{"compound": "amorphous In-Ga-Zn oxide (In:Ga:Zn = 1:4:1)", "system": "hydroxyl's H at an O vacancy holding two H (charge +2)", "method": "r²SCAN", "remark": "such values missed their lab check, which had only other elements; a learned potential made the glass; some sites aren't minima in HSE06; some sites include a lasting rearrangement of the glass", "²H C_Q magnitude (mean of 9 sites) [MHz]": 0.234, "lower end of the range of ²H C_Q magnitudes at 9 sites [MHz]": 0.172, "²H C_Q magnitude (max. of 9 sites) [MHz]": 0.289, "spread (1 s.d.) in the absolute value of the nuclear quadrupole coupling constant C_Q of ²H among 9 sites [MHz]": 0.033}
{"compound": "HfSiO₄", "space_group": "I4₁/amd, no. 141", "system": "Mn interstitial (Mnᵢ)", "method": "HSE06", "shortest Mn–O separation, defect charge +4 [Å]": 1.84, "shortest Mn–O separation, defect charge +3 [Å]": 1.83, "shortest Mn–O separation, defect charge +2 [Å]": 1.96, "shortest Mn–O separation, defect charge +1 [Å]": 2.00, "shortest Mn–O separation, defect charge 0 [Å]": 2.05, "shortest Mn–O separation, defect charge -1 [Å]": 1.95}
{"compound": "the reaction Ni(CH2CHCH2)(Cp)* → Ni(CH2CCH2)(Cp)* + H* on Ni-terminated δ-Ni2Si(100) (axes b < a < c) precovered with 7.6 H per nm²", "system": "1.05 nm² cell", "method": "harmonic transition-state theory on rev-vdW-DF2", "remark": "this method missed its lab check on clean surfaces' barriers; the layer rearranges into a higher form than its reference, and a lower one may exist; an adsorbate's ring lies on the surface, and has nearly left its metal; the surface itself rearranges; only an estimate, as no saddle converged; may be too fast, as any rise to the separated fragments isn't counted", "log10 of the forward rate constant in s⁻¹ at 200 °C": 4.5, "log10 of the forward rate constant in s⁻¹ at 300 °C": 6.1, "log10 of the forward rate constant in s⁻¹ at 400 °C": 7.2}
{"compound": "the reaction Mo(acac)2* → Mo(acac)* + acac* on Mo(111)", "system": "acac: acetylacetonate", "method": "optB88-vdW//rev-vdW-DF2", "remark": "the same calculation in rev-vdW-DF2 missed its lab check; an earlier saddle may be higher", "ETS − EIS, with the adsorbed reactant as initial state [eV]": 0.21}
{"compound": "In-Zn-O in the amorphous phase (In:Zn at. ratio 2:1)", "system": "O atom (neighbours Zn at 1.92 Å (which has 3 O), In at 2.06 Å (6 O), In at 2.09 Å (4 O); 2.63 Å from the defect) at an O vacancy (charge +2; the missing O was bonded to 3 In; nearest metals In at 2.4 Å, In at 2.5 Å, Zn at 2.8 Å, In at 3.2 Å and In at 3.4 Å)", "method": "HSE06 on r2SCAN geometries", "remark": "such values missed their lab check; a learned potential made the glass; the sign means little, as η is near 1", "nuclear quadrupole coupling constant C_Q of ¹⁷O [MHz]": 6.26, "EFG tensor asymmetry": 0.96}
{"compound": "BCl₃ on a GaN(0001) slab with 75% as many Cl as top Ga atoms", "system": "coverage 0.95 × 10¹⁴ cm⁻², molecular state", "method": "HSE06-D3//r2SCAN+rVV10", "remark": "not checked against measurements; distant slab atoms move, so it may depend on the cell's size; the slab has an unscreened polarization field", "adsorbate binding energy Eb (more negative = stronger binding) [eV]": -0.38}
{"compound": "Si–H cleavage reaction of SiH(OH)₂-H with HF₂⁻ in water", "system": "3 added explicit waters, c(etchant) = 1 mol/L, along the associative path", "method": "ωB97M-V/C-PCM//B3LYP-D4", "remark": "this method missed its lab check", "G(reactant complex) − G(separated reactants) at 25 °C [kJ/mol]": 7.1, "ΔG of TS1 for Si-F bond formation at 25 °C with respect to the separate reactants [kJ/mol]": 38.5, "G(adduct intermediate) − G(separated reactants) at 25 °C [kJ/mol]": 21.6, "free energy of the second transition state (Si–H bond breaking and hydrogen transfer) with respect to the isolated reactants at 25 °C [kJ/mol]": 52.5, "ΔG(separated reactants → product complex) at 25 °C [kJ/mol]": -94.1}
{"compound": "ZrO₂ with the monoclinic P21/c structure, Pr acceptors on 18.8% of the cation sublattice, O-site vacancies (4.69%) providing charge compensation", "system": "cell and ions relaxed to zero stress, single Zr₂₆Pr₆O₆₁ SQS cell", "method": "LDA", "orientationally averaged static dielectric constant, clamped cell": 20.4, "lowest principal static dielectric constant at constant strain": 18.0, "second-largest principal static permittivity at constant strain": 20.7, "maximum principal value of the clamped static dielectric tensor (constant strain)": 22.6}
{"compound": "Os₂Al₃", "space_group": "I4/mmm, no. 139", "system": "freestanding 0.44 nm (110) film, 2-layer slab", "method": "PBEsol + non-self-consistent spin-orbit coupling on rescaled r2SCAN geometries", "g(EF), electronic density of states per atom at the Fermi level [states/(eV atom)]": 1.01}
{"compound": "bare Ni(111)", "system": "ordered monolayer of the amine C6H7N (R-NH2 → RNH2*, R = phenyl), 4.81 molecules per nm², 2 per cell", "method": "r2SCAN+rVV10 on rev-vdW-DF2 geometries", "remark": "not checked against measurements", "energy of reaction per attached molecule starting from the unfunctionalised substrate and the gas (negative if downhill) [eV]": -0.95, "work function of the bare surface [eV]": 5.03}
{"compound": "gaseous FeF2(CO)3", "system": "name: tricarbonyldifluoroiron", "method": "G0W0@ωB97X-D3(BJ)//ωB97X-D3(BJ)", "remark": "not checked against measurements", "ionization energy of occupied level 7, counted from the highest, degenerate levels grouped [eV]": 12.3, "ionization energy of occupied level 8, counted from the highest, degenerate levels grouped [eV]": 12.6, "ionization energy of occupied level 9, counted from the highest, degenerate levels grouped [eV]": 12.9, "ionization energy of occupied level 10, counted from the highest, degenerate levels grouped [eV]": 13.2, "ionization energy of occupied level 11, counted from the highest, degenerate levels grouped [eV]": 13.3, "ionization energy of occupied level 12, counted from the highest, degenerate levels grouped [eV]": 13.9}
{"compound": "reaction Ru(Me-amd)2(CO)2* → Ru(Me-amd)2(CO)* + CO* on Al-terminated RuAl(100) precovered with 2.5 CH3 per nm²", "system": "1.61 nm² cell, Me-amd: N,N'-dimethylacetamidinate", "method": "optB88-vdW//rev-vdW-DF2", "remark": "the same calculation in rev-vdW-DF2 missed its lab check on clean surfaces' barriers; the barrier may be far too high, as the path may not begin at the reactant's lowest pose; the saddle has no imaginary mode on a rigid slab; DFT didn't follow the whole path", "ETS − EIS, with the adsorbed reactant as initial state [eV]": 1.27, "ΔEa,app (covered − clean), with gas-phase reference states [eV]": -0.41}
{"compound": "a-SiO₂ surface at a coverage of 4.1 OH/nm²", "system": "band of the bend of OH bonded to Hf (mixed with the torsion of OH bonded to Si; one mode per cell) at the reacting site before the step O-H* + O-Hf(OH)3* → (O)2Hf(OH)2* + H2O (earlier: HfCl4 binds at O-H and loses Cl as HCl, then H2O replaces the grafted group's Cl with OH, releasing HCl (three times)), cell area 1.5 nm²", "method": "r2SCAN+rVV10", "remark": "such values missed their lab check in r2SCAN+rVV10; one small patch, and a learned potential made the glass; less sure, as it couples to atoms that were held", "harmonic frequency ω [cm⁻¹]": 644, "harmonic wavenumber with deuterium substituted for hydrogen [cm⁻¹]": 481}
{"compound": "the reaction Si3H8* → SiH3SiH2SiH2* + H* on Si-terminated IrSi(011) (axes b < a < c) precovered with 5.1 F per nm²", "system": "1.57 nm² cell", "method": "optB88-vdW//rev-vdW-DF2", "remark": "the same calculation in rev-vdW-DF2 missed its lab check on clean surfaces' barriers; an adsorbed state may be short-lived; it may split as it lands", "ETS − EIS, with the adsorbed reactant as initial state [eV]": 0.22}
{"compound": "alpha-Al2O3", "space_group": "R-3c", "system": "La on Al's site, net spin 1 μB at charge +1 and 0 μB at charge 0", "method": "HSE06", "configuration-coordinate difference ΔQ between the q = +1 and q = 0 equilibrium geometries [amu^½ Å]": 1.93, "largest shift in atomic position between the relaxed +1 and 0 charge states [Å]": 0.17}
{"compound": "Ga-Zn-O in the amorphous phase (Ga:Zn at. ratio 2:1)", "system": "Ga atom (neighbours O at 1.83, 1.85, 1.88 and 1.91 Å; nearest metal Ga at 2.90 Å; 1.93 Å from the defect) at an O vacancy (charge +2; the missing O was bonded to 2 Ga and 1 Zn; nearest metals Zn at 1.9 Å, Ga at 1.9 Å, Ga at 3.0 Å, Zn at 3.3 Å and Ga at 3.5 Å)", "method": "r²SCAN", "remark": "such values missed their lab check; a learned potential made the glass", "⁷¹Ga C_Q [MHz]": 18.5, "EFG tensor asymmetry": 0.20}
{"compound": "alpha-SnO", "space_group": "P4/nmm", "system": "Y on Sn's site, charge +1", "method": "r²SCAN", "mean Bader charge on 4 O atoms at 2.2 Å from the defect centre [e]": -1.35, "mean Bader charge on 4 Sn atoms at 3.5 Å from the defect centre [e]": 1.32, "mean Bader charge on 4 Sn atoms at 3.8 Å from the defect centre [e]": 1.29, "mean Bader charge on 3 Sn atoms at 3.9 Å from the defect centre [e]": 1.32}
{"compound": "2H-AlN", "system": "substitutional Mg impurity at the Al site adjacent to a substitutional Y impurity at the Al site (Mg_Al–Y_Al), charge +1, spin 1, about C1 symmetry, nucleus: Al with 4 N at 1.86 to 1.94 Å, 4.69 Å from the atom with the most spin", "method": "r2SCAN on HSE06 geometries", "remark": "the isotropic part lacks core polarization", "isotropic component of the aluminum-27 hyperfine interaction [MHz]": -12.0, "²⁷Al anisotropic hyperfine constant b (A∥ = a + 2b) [MHz]": 0.76}
{"compound": "SiO₂-covered GaN(11̄00)", "system": "Ga atom (bonded to 3 N at 1.93 to 1.96 Å; 1.9 Å from the defect's centre; 4.4 Å into the GaN from the interface) (the higher in binding energy of 2 such) at an N vacancy (charge +1; 3.4 Å into the GaN from the interface) in a stack", "method": "HSE06 ΔSCF", "remark": "atoms' shifts narrowly missed their lab check; one small model of the interface", "Ga 2p core-level shift relative to the same atom in the defect-free structure [eV]": 0.51}
{"compound": "Si(110), with one H on each top Si atom, then modified (added H: 4.8 per nm²)", "system": "recoil ejection of H from the surface, kick along the outward normal to the H atom, which has 1 H-Si bond to the surface and is outermost, 1.25 nm² cell at 0 K", "method": "r²SCAN", "pre-recoil H–Si bond distance between the kicked species and the surface [Å]": 1.49, "q(H) of the kicked atom (Bader partitioning, before recoil) [e]": -0.63}
{"compound": "rhombohedral LiNbO₃", "space_group": "R3c, no. 161", "system": "substitutional Pt impurity at the Nb site (Pt_Nb)", "method": "HSE06", "remark": "this charge state isn't settled", "shortest Pt–O separation, defect charge +1 [Å]": 1.89, "Pt dopant offset from the lattice site at q = +1 [Å]": 0.17, "shortest Pt–O separation, defect charge 0 [Å]": 1.89, "Pt dopant offset from the lattice site at q = 0 [Å]": 0.17, "shortest Pt–O separation, defect charge -1 [Å]": 1.99, "Pt dopant offset from the lattice site at q = -1 [Å]": 0.17}
{"compound": "amorphous SiOCN with 11% H (modelled as Si40O40N18C10H14)", "system": "reaction Si-C + H2S → Si-SH + H-C of one molecule with one Si-C bond, at one 1.88 Å bond picked as typical, with the attacked Si bonded to 2 O, 1 N and 1 C, and the leaving C to 4 Si at angles of 105°, 111° and 122° to the bond", "method": "r2SCAN+rVV10", "remark": "the glass is a bond-switching model", "ZPVE contribution to the reactant-complex energy (w.r.t. the infinitely separated molecule and glass) [eV]": 0.08, "ZPE correction to the TS energy (relative to the gas-phase molecule and the empty glass) [eV]": 0.01, "ZPE correction to the reaction energy (from the gas-phase molecule and pristine glass) [eV]": 0.19}
{"compound": "a-InGaZnO (In:Ga:Zn = 1:3:2)", "system": "Ga atom (bonded to 4 O at 1.85 to 1.87 Å), sample 8, generated by quenching, no defect introduced", "method": "r²SCAN", "remark": "such values missed their lab check; a learned potential made the glass", "⁷¹Ga C_Q [MHz]": -10.7, "EFG tensor asymmetry": 0.65}
{"compound": "bixbyite In₂O₃", "system": "substitutional Be impurity at the In site (Be_In), charge +1, spin 1, on the In site with 6 O at a mean 2.19 Å, about C1 symmetry, nucleus: In with 6 O at 2.12 to 2.27 Å, 2.23 Å from the atom with the most spin", "method": "PBEsol on HSE06 geometries", "remark": "a lower, rearranged state exists; the isotropic part lacks core polarization", "isotropic hyperfine coupling constant a_iso for ¹¹⁵In [MHz]": -39.0, "b(¹¹⁵In) (A∥ = a + 2b) [MHz]": -1.19}
{"compound": "polar Pca2₁ phase of ZrO₂ with 3.12 cat.% Sc and H on 1.56% of anion sites", "system": "zero pressure, single Zr₃₁ScO₆₃H SQS realization, uniform (no nucleation or domain walls) switching through the tetragonal phase", "method": "PBEsol", "remark": "the same calculation in r2SCAN+rVV10 missed its lab check; real films switch at far lower fields", "intrinsic coercive field from max. dE/dP along the path, forward switching [MV/cm]": 10.5, "intrinsic coercive field from the maximum slope of the switching path, backward [MV/cm]": 10.0}
{"compound": "pre-reactive complex for the protonolysis reaction WCl₂F₃ + HF → WClF₄ + HCl in the gas phase", "system": "S = 1/2", "method": "PBE0-D3(BJ)//ωB97X-D3(BJ)", "remark": "not checked against measurements; strong spin-orbit coupling is left out", "enthalpy minus the summed enthalpies of the isolated reactants, all at 298 K [kJ/mol]": -40.6}
{"compound": "(Y, P)-codoped t-HfO₂ (P42/nmc) with dopants on 3.12% and 3.12% of cation sites, respectively", "system": "cell and ions relaxed to zero stress, single Hf₃₀YPO₆₄ SQS cell", "method": "HSE06", "remark": "not checked against measurements; the tetragonal cell is distorted, and is tetragonal only on average", "calculated VBM–CBM gap (counting any defect levels) [eV]": 6.16}
{"compound": "C", "space_group": "Fd-3m", "system": "Sr on C's site, charge +1, 3 unpaired electrons, no free-carrier scattering", "method": "r2SCAN + T-matrix and Boltzmann transport", "remark": "this method missed its lab check on dopants that give free carriers; leaves out scattering by the defect's spin or reorientation", "kL (300 K, defect conc. 1e17 cm⁻³) [W/mK]": 2310, "300 K lattice thermal conductivity at a defect density of 1E18 cm-3 [W/mK]": 2110, "lattice thermal conductivity at room temperature for a defect concentration of 1 × 10¹⁹ cm⁻³ [W/mK]": 1330, "lattice thermal conductivity κL (300 K, 1e20 defects/cm³) [W/mK]": 386}
{"compound": "Al₂O₃ film on the Si(001) substrate", "system": "Al atom (bonded to 3 O at 1.73 to 1.84 Å and 1 Al at 2.46 Å; 1.6 Å from the defect's centre; 7.2 Å into the amorphous Al2O3 from the other interface) at an O vacancy (charge 0; 6.7 Å into the amorphous Al2O3 from the interface) in a stack", "method": "PBEsol ΔSCF on HSE06 geometries", "remark": "atoms' shifts narrowly missed their lab check; one small model of the interface; includes a wider rearrangement of the stack; the frozen core made Al's shifts 12% off in test molecules", "Al 2p XPS peak shift toward higher binding energy from the average position inside the amorphous Al₂O₃ before the defect is introduced [eV]": -1.40, "initial-state term of the Al 2p XPS chemical shift, measured from the mean peak position within the amorphous Al₂O₃ layer of the model without the defect [eV]": -0.89, "final-state contribution to the Al 2p core-level shift relative to the mean line inside defect-free amorphous Al₂O₃ [eV]": -0.51}
{"compound": "La,Ta-codoped polar orthorhombic Hf₀.₅Zr₀.₅O₂ (Pca2₁) with 6.25% La and 6.25% Ta on the cation sites", "system": "epitaxially strained to the (001) plane of the polar phase at +2% biaxial strain, in its own lowest-energy orientation, single Hf₁₄Zr₁₄La₂Ta₂O₆₄ SQS", "method": "r2SCAN+rVV10", "remark": "not checked against measurements", "shortest pseudocubic lattice parameter [Å]": 5.019, "second-longest pseudocubic lattice parameter [Å]": 5.180, "longest pseudocubic lattice constant [Å]": 5.378}
{"compound": "reaction Hf(CH3)2Cp2* + H* → Hf(CH3)Cp2* + CH4* on Si-terminated HfSi(210) (axes b < c < a)", "method": "r2SCAN+rVV10//rev-vdW-DF2", "remark": "the same calculation in rev-vdW-DF2 missed its lab check; the saddle is only one stage's, and another may be higher; DFT didn't follow the whole path", "ΔE‡ from the separately adsorbed reactants [eV]": 1.59}
{"compound": "the gas-phase dissociative ionization e⁻ + Cr(CO)4(PH3) → Cr(CO)4 + PH3⁺ + 2 e⁻", "method": "PBE0-D3(BJ)//ωB97X-D3(BJ)", "remark": "not checked against measurements", "minimum energy thermochemically required for the reaction at 0 K [eV]": 11.18}